## Ni4PdPt (112) surface (space group P4/mmm)
r²SCAN results
specific surface energy: 1.9 J/m^2

## MgCo2Be8Si (space group P-4m2)
r²SCAN results
atomic volume: 9 Å³ per atom

## Ni2Pd3Cu2Au (space group P4mm)
r²SCAN+DMFT at 600 K with a fixed double counting, paramagnetic results
paramagnetic DMFT band gap: 0.0 eV

## LaInSe3 (space group Pnma)
r²SCAN+rVV10 results
atomic volume: 26 Å³ per atom